Calculated properties

Calculations on the reaction Ru(acac)2(CO)2* + O* → Ru(acac)(CO)2* + CH3C(O)2CHC(CH3)O* on Ru(10-15) (acac: acetylacetonate) with rev-vdW-DF2 (remark: this method missed its lab check; a much lower path may exist; DFT didn't follow the whole path) yield an activation barrier from the separately adsorbed reactants of 1.39 eV.
Calculations on the reaction Si-O + HF → Si-F + H-O of one molecule with one Si-O bond in amorphous SiO2 of low density (at one 1.63 Å bond picked for a low product, with the attacked Si bonded to 4 O, and the leaving O to 2 Si at an angle of 160° to the bond, in the product) with r²SCAN+rVV10 (remark: the glass is a bond-switching model) yield a distance from the attacked Si to the leaving O of 3.28 Å, a distance from the attacked Si to the molecule's F of 1.57 Å, a distance from the molecule's F to the transferred H of 2.69 Å and a distance from the leaving O to the transferred H of 0.97 Å.
Calculations on the gas-phase dissociative electron attachment e⁻ + RhO2 → RhO + O⁻ with PBE0-D3(BJ)//ωB97X-D3(BJ) (remark: not checked against measurements) yield a thermochemical threshold energy at 0 K of 2.56 eV.
With ωB97X-D3(BJ), we obtain for the transition state of the gas-phase silylation TiCpCl3 + SiH4 → Ti(SiH3)Cl3 + CpH (singlet PES) a magnitude of the imaginary frequency of 1075 cm-1, a Ti-H distance (additional bond between the two reactants) of 1.84 Å, a Ti-H Mayer bond order (additional bond between the two reactants) of 0.28 and a total Hirshfeld charge on the first reactant's atoms of 0.01 e.
Calculations on the gas-phase reaction Si(CH3)3(NHSi(CH3)3) + SiF(OH)(OSiH3)2 → Si(CH3)3(OSiF(OSiH3)2) + Si(CH3)3(NH2) (second reactant: a molecular model of a silanol beside a fluoride; surface modeled: silica) with ωB97M-V//ωB97X-D3(BJ) (remark: not checked against measurements) yield an activation enthalpy at 298 K (from separated reactants, singlet path) of 48.2 kJ/mol.
Calculations on interstitial H in amorphous In-Ga-Zn-O with an In:Ga:Zn atomic ratio of 1:4:1 (realization no. 3 of the 174-atom cell) with r2SCAN meta-GGA (remark: a learned potential made the glass; the activation energy is too high, to judge by measurements) yield a long-range migration barrier from the deepest site (charge +1) of 1.35 eV.
Calculations on HfO2, tetragonal, S.G. P42/nmc, cation sites 6.25% Al and 6.25% Ta (polar-phase (001) in-plane lattice, ε∥ = +2%, this phase in its lowest-energy epitaxial orientation, single quasirandom Hf28Al2Ta2O64 supercell) with DFT-LDA (remark: not checked against measurements; the tetragonal cell is distorted, and is tetragonal only on average) yield a mean optical permittivity of 5.03.
Calculations on the TaN(10-11) surface reaction NH3* → NH2* + H* (ε phase, N-terminated slab) with r²SCAN+rVV10//rev-vdW-DF2 (remark: not checked against measurements) yield a reaction energy (each species adsorbed separately) of -1.30 eV.
With r2SCAN meta-GGA, we obtain for an O vacancy holding one H in amorphous InGaZnO4 (charge +1, with H bonded to In at 1.86 Å, In at 1.88 Å, and 2.63 Å from the nearest O) (remark: a learned potential made the glass; this method's wavenumbers just missed their lab check) a highest harmonic wavenumber of H of 1645 cm-1 and a Bader charge of H of -0.45 e.
With r2SCAN meta-GGA, we obtain for wurtzite Al0.75Sc0.25N with Lu on 8.33% of the cation sites (stress-free, one quasi-random Al32Sc12Lu4N48 cell) (remark: the same calculation in r2SCAN+rVV10 missed its lab check) an optical permittivity perpendicular to c of 4.97 and an optical permittivity along c of 5.18.
Calculations on the etch step (*O)(*Si)(*SiH)SiF + HF(g) + H2O(g) → (*Si)(*SiH)SiF2···*OH + H2O(g) (HF adding across the Si-O back bond, with H2O as the proton's relay; O inserted in one of its back bonds) on H-terminated Si(100)-(2×1) (one H per dimer atom) (cell area 1.18 nm²) with r²SCAN+rVV10 (remark: its k-points omit Γ, so the gap may be too wide) yield a highest occupied level of the slab (before the step, relative to vacuum) of -5.55 eV, a lowest unoccupied level of the slab (before the step, relative to vacuum) of -3.70 eV and a highest occupied level of the slab (after the step, with any gaseous product gone, relative to vacuum) of -5.56 eV.
With PBE0-D3(BJ), we obtain for the gas-phase reaction GeH3(OtBu) → GeH3 + OtBu a Ge-O distance to the leaving ligand in the reactant of 1.775 Å, a total Wiberg-Mayer bond order to the leaving ligand of 0.80, a relaxed force constant of the bond that breaks of 375 N/m, a Bader charge on the leaving ligand in the reactant of -0.63 e and an electronic dissociation energy to unrelaxed fragments of 365 kJ/mol.